Computed values

splitting of chemisorbed AlH2Br into adsorbed AlHBr and a hydrogen adatom on Al-terminated Al3Ta(110) by rev-vdW-DF2 (remark: this method missed its lab check; the top lies below the separated reactants or products) => reaction barrier measured from the adsorbed reactant 0.54 eV, ETS − E(gas-phase reactant) -1.63 eV
the reaction SiHI* → SiH* + I* on Si-terminated TaSi2(10-12) by rev-vdW-DF2 (remark: this method missed its lab check) => reaction barrier measured from the adsorbed reactant 0.48 eV
the reaction Ta(NH2)I4* → Ta(NH2)I3* + I* on N-terminated ε-TaN(10-11) by RPBE//rev-vdW-DF2 (remark: the barrier may be far too high, as the path may not begin at the reactant's lowest pose) => reaction barrier measured from the adsorbed reactant 0.70 eV
reaction MoCp(NO)* → Mo(Cp)* + NO* on Mo(110) by optB88-vdW//rev-vdW-DF2 (remark: the same calculation in rev-vdW-DF2 missed its lab check; only an estimate, as no saddle converged) => reaction barrier measured from the adsorbed reactant 0.92 eV
the reaction CH2C(CH2)CH2O* → CH2C(CH2)CHO* + H* on Ru(10-11) by r²SCAN+rVV10//rev-vdW-DF2 (remark: the same calculation in rev-vdW-DF2 missed its lab check; the saddle is mainly another motion than the bond's breaking) => reaction barrier measured from the adsorbed reactant 0.47 eV
reaction Ti(CH3CH(CH3)O)4* → Ti(CH3CH(CH3)O)3(CH3C(CH3)O)* + H* on Al-terminated Al3Ti(110) precovered with 5.9 CH3 per nm², 1.87 nm² cell by optB88-vdW//rev-vdW-DF2 (remark: the same calculation in rev-vdW-DF2 missed its lab check on clean surfaces' barriers; an adsorbed state may be short-lived; the barrier may be too low, as DFT didn't follow the whole path) => reaction barrier measured from the adsorbed reactant 1.85 eV
*Rh(CH2CHCH2)3 → *Rh(CH2CHCH2)2(CH2CHCH) + *H on Rh(111) predosed with hydrogen to 5.1 atoms nm⁻², 1.57 nm² cell by RPBE//rev-vdW-DF2 (remark: the reactant is unbound in this method, so this means little) => reaction barrier measured from the adsorbed reactant 0.88 eV
reaction Al(CH3CH(CH2)CH3)(CH2CHCH2)* → Al(CH3CH(CH2)CH3)* + CH2CHCH2* on Al/Co-terminated CoAl(110) by r²SCAN+rVV10//rev-vdW-DF2 (remark: the same calculation in rev-vdW-DF2 missed its lab check; the slab's lower magnetic state isn't used) => reaction barrier measured from the adsorbed reactant 0.24 eV
formation of CH3C(CH3)CH3* and H* from CH3CH(CH3)CH3* on the Mo/N-terminated β-Mo2N(001) slab by r²SCAN+rVV10//rev-vdW-DF2 (remark: the same calculation in rev-vdW-DF2 missed its lab check) => reaction barrier measured from the adsorbed reactant 0.90 eV, ETS − E(gas-phase reactant) 0.23 eV
reaction Ti(CH3)* → Ti* + CH3* on Si-terminated C54-TiSi2(111) by rev-vdW-DF2 (remark: this method missed its lab check) => reaction barrier measured from the adsorbed reactant 0.33 eV
dissociation of AlH(N(CH3)2)* into Al(N(CH3)2)* and H* on Al/Ni-terminated NiAl(110) by r²SCAN+rVV10//rev-vdW-DF2 (remark: the same calculation in rev-vdW-DF2 missed its lab check) => reaction barrier measured from the adsorbed reactant 0.21 eV
the reaction CH3NHCH2* → CH3NHCH* + H* on Cu(111) by rev-vdW-DF2 (remark: this method missed its lab check) => reaction barrier measured from the adsorbed reactant 1.02 eV
the reaction Ti(NH3)Cl* → TiCl* + NH3* on N/Ti-terminated TiN(100) by RPBE//rev-vdW-DF2 => reaction barrier measured from the adsorbed reactant 0.63 eV
splitting of chemisorbed SiH3Cl into adsorbed SiH3 and a chlorine adatom on Si-terminated CoSi2(111) by r²SCAN+rVV10//rev-vdW-DF2 (remark: the same calculation in rev-vdW-DF2 missed its lab check) => reaction barrier measured from the adsorbed reactant 0.80 eV, ETS − E(gas-phase reactant) 0.50 eV
the reaction NiI* → Ni* + I* on Si-terminated NiSi2(111) by RPBE//rev-vdW-DF2 => reaction barrier measured from the adsorbed reactant 0.50 eV
the reaction C2H2* → CHC* + H* on Ir(211) by RPBE//rev-vdW-DF2 => reaction barrier measured from the adsorbed reactant 0.49 eV, ETS − E(gas-phase reactant) -2.07 eV